DFT results

At the hybrid DFT (HSE06) level, Li3BiBr6 in C2 shows a computed lowest direct bandgap of 4.18 eV.

At the hybrid DFT (HSE06) level, monoclinic Sr16Sc15InO40 in Cm, monoclinic shows a computed lowest direct bandgap of 5.37 eV and a computed Eg^SOC of 5.35 eV.

According to hybrid DFT (HSE06), orthorhombic dicesium cadmium tetrabromide in Pnma, orthorhombic has a computed lowest direct bandgap of 4.55 eV and a computed Eg^SOC of 4.45 eV.

According to hybrid DFT (HSE06), orthorhombic C6H5N3 in Pna2_1, orthorhombic has a computed lowest direct bandgap of 4.47 eV.